Simulation summary

When bulk GaSe (mixed γ-ε) is measured, the smallest direct gap is 2.13 eV (single crystal, 1.5 K, at zone centre, mixed γ-ε stacking, exciton series fit). A sheet of γ′-gallium selenide [R$\bar{3}$m] (number of layers: 1) was studied in HSE06+D3, where its computed minimum direct band gap equals 2.864 eV.

Li$_{2}$TeCl$_{6}$ [P$\bar{3}$1m] was studied in HISS+SOC, where its computed minimum direct band gap equals 3.543 eV and its hole effective mass (harmonic mean over directions) equals 1.917 mₑ.

hafnium tungstate [P$\bar{3}$m1] was studied in HISS, where its computed minimum direct band gap equals 6.142 eV.

Within HSE06 hybrid DFT, the (100) surface of PbBiO2F [P21/m] (12.3 Å film) is found to have a computed minimum direct band gap of 3.841 eV.